Simulation summary

Within scalar-relativistic r2SCAN, a pair of neutral S and W atoms in vacuum (μ < 0 if W is δ−, lowest-energy electronic solution found) is found to have a dipole moment at a separation of 0.25 Å of -0.70 D, a dipole moment at a separation of 0.3 Å of -2.31 D, a dipole moment at a separation of 0.35 Å of -1.82 D, a dipole moment at a separation of 0.4 Å of -3.87 D, a dipole moment at a separation of 0.45 Å of -3.01 D and a dipole moment at a separation of 0.5 Å of -2.77 D. gaseous MoO2(SiBrF2)Br was studied in ωB97X-D3(BJ) (remark: a species has a lower, rearranged form), where its net dipole moment equals 1.84 D. a pair of neutral As and Xe atoms in vacuum (μ < 0 if Xe is δ−, lowest-energy electronic solution found) was studied in scalar-relativistic r2SCAN, where its dipole moment at a separation of 0.3 Å equals -1.76 D, its dipole moment at a separation of 0.35 Å equals 0.70 D, its dipole moment at a separation of 0.4 Å equals -0.85 D, its dipole moment at a separation of 0.45 Å equals -1.90 D, its dipole moment at a separation of 0.5 Å equals -2.79 D and its dipole moment at a separation of 0.6 Å equals 0.94 D. Within ωB97M-V without VV10//ωB97X-D3(BJ), gaseous WSF2 (name: difluorosulfidotungsten) is found to have a net dipole moment of 0.79 D. gaseous WOS (name: oxosulfidotungsten) was studied in ωB97M-V without VV10//ωB97X-D3(BJ) (remark: a ground state's spin is unsure; spin-contaminated), where its net dipole moment equals 3.39 D. an isolated pair of neutral Cr and Zn atoms (lowest electronic state found, positive if the Zn end is positive) was studied in scalar-relativistic r2SCAN, where its dipole moment at a separation of 0.25 Å equals 0.10 D, its dipole moment at a separation of 0.3 Å equals 0.15 D, its dipole moment at a separation of 0.35 Å equals -2.20 D, its dipole moment at a separation of 0.4 Å equals -4.05 D, its dipole moment at a separation of 0.45 Å equals -3.21 D and its dipole moment at a separation of 0.5 Å equals -2.65 D. Within ωB97X-D3(BJ), gaseous Ga(CH3)2(OOH) is found to have a net dipole moment of 1.15 D. Within ωB97X-D3(BJ), gaseous HfHCl3 is found to have a net dipole moment of 0.10 D. Within PBE0-D3(BJ), gaseous [ZnCl(SMe)]2 is found to have a magnitude of the dipole moment of 1.03 D, an E_HOMO of -7.61 eV, a calculated HOMO–LUMO gap of 5.97 eV, a zero-point vibrational energy of 214.6 kJ/mol, a standard entropy S° at 298 K of 509 J/(mol K) and a harmonic IR peak position of the most intense band of 411 cm^-1. Within ωB97M-V without VV10//ωB97X-D3(BJ), gaseous NbS (name: niobium monosulfide) is found to have a net dipole moment of 5.32 D. gaseous AlH2(acac) (acac: acetylacetonate) was studied in PBE0-D3(BJ), where its molecular dipole equals 5.26 D, its E_HOMO equals -7.00 eV, its calculated HOMO-LUMO gap equals 4.95 eV, its ZPE equals 335.6 kJ/mol and its standard entropy S° at 298 K equals 389 J/(mol K). Within scalar-relativistic r2SCAN, a pair of neutral As and I atoms in vacuum (μ < 0 if I is δ−, lowest-energy electronic solution found) is found to have a dipole moment at a separation of 2.2 Å of 0.54 D and a dipole moment at a separation of 2.4 Å of -0.19 D. a pair of neutral O and Ba atoms in vacuum (μ < 0 if Ba is δ−, lowest-energy electronic solution found) was studied in scalar-relativistic r2SCAN, where its dipole moment at a separation of 1.1 Å equals 0.83 D, its dipole moment at a separation of 1.2 Å equals 1.06 D, its dipole moment at a separation of 1.3 Å equals 1.56 D, its dipole moment at a separation of 1.4 Å equals 2.26 D, its dipole moment at a separation of 1.5 Å equals 3.13 D and its dipole moment at a separation of 1.6 Å equals 4.13 D. gaseous MoHI3 was studied in PBE0-D3(BJ), where its magnitude of the dipole moment equals 0.55 D, its E_HOMO equals -6.84 eV, its calculated HOMO–LUMO gap equals 3.12 eV, its zero-point vibrational energy equals 21.9 kJ/mol, its standard entropy S° at 298 K equals 403 J/(mol K) and its harmonic IR peak position of the most intense band equals 274 cm^-1. gaseous Ir(allyl)(CO)2 was studied in PBE0-D3(BJ), where its magnitude of the dipole moment equals 2.84 D, its E_HOMO equals -6.72 eV, its calculated HOMO–LUMO gap equals 4.78 eV, its zero-point vibrational energy equals 231.5 kJ/mol, its standard entropy S° at 298 K equals 391 J/(mol K) and its harmonic IR peak position of the most intense band equals 2096 cm^-1. Within PBE0-D3(BJ), gaseous ZrF4(NMe3) is found to have a magnitude of the dipole moment of 5.32 D, an E_HOMO of -8.51 eV, a calculated HOMO–LUMO gap of 7.97 eV, a zero-point vibrational energy of 345.8 kJ/mol, a standard entropy S° at 298 K of 449 J/(mol K) and a harmonic IR peak position of the most intense band of 642 cm^-1. Within ωB97X-D3(BJ), gaseous RhH(CH2CHCH2)(NH2)(CO)2 (remark: a species has a lower, rearranged form) is found to have a net dipole moment of 1.78 D. Within PBE0-D3(BJ), gaseous [SbI3]2 is found to have a magnitude of the dipole moment of 1.49 D, an E_HOMO of -7.37 eV, a calculated HOMO–LUMO gap of 4.44 eV, a zero-point vibrational energy of 10.2 kJ/mol, a standard entropy S° at 298 K of 604 J/(mol K) and a harmonic IR peak position of the most intense band of 188 cm^-1. Within ωB97X-D3(BJ), gaseous GeCl3SiH2Cl is found to have a net dipole moment of 2.41 D. gaseous SiH2(OMe2) was studied in PBE0-D3(BJ), where its magnitude of the dipole moment equals 4.78 D, its E_HOMO equals -5.44 eV, its calculated HOMO–LUMO gap equals 4.93 eV, its zero-point vibrational energy equals 255.1 kJ/mol, its standard entropy S° at 298 K equals 335 J/(mol K) and its harmonic IR peak position of the most intense band equals 1970 cm^-1. Within PBE0-D3(BJ), gaseous Zr(CH2tBu)(NMe2)3 is found to have a magnitude of the dipole moment of 1.76 D, an E_HOMO of -5.92 eV, a calculated HOMO–LUMO gap of 5.58 eV, a zero-point vibrational energy of 1027.8 kJ/mol, a standard entropy S° at 298 K of 666 J/(mol K) and a harmonic IR peak position of the most intense band of 2968 cm^-1. Within rev-vdW-DF2, gaseous Nb2(C6H7P)4Cl8 (C6H7P has SMILES Pc1ccccc1) (from the crystal with space group Pbca, 4 formula units per primitive cell) is found to have a permanent electric dipole moment (μ) of 0.05 D, an average Nb-Cl bond distance of 2.530 Å, an average Nb-P bond distance of 2.623 Å and a mean bridged Nb-Nb distance of 2.787 Å. Within PBE0-D3(BJ), gaseous GaCp3 is found to have a magnitude of the dipole moment of 0.00 D, an E_HOMO of -6.36 eV, a calculated HOMO–LUMO gap of 5.57 eV, a zero-point vibrational energy of 655.6 kJ/mol, a standard entropy S° at 298 K of 514 J/(mol K) and a harmonic IR peak position of the most intense band of 870 cm^-1. Within PBE0-D3(BJ), gaseous P(CF3)Cl2 is found to have a magnitude of the dipole moment of 0.89 D, an E_HOMO of -8.29 eV, a calculated HOMO–LUMO gap of 6.58 eV, a zero-point vibrational energy of 48.0 kJ/mol, a standard entropy S° at 298 K of 369 J/(mol K) and a harmonic IR peak position of the most intense band of 1162 cm^-1.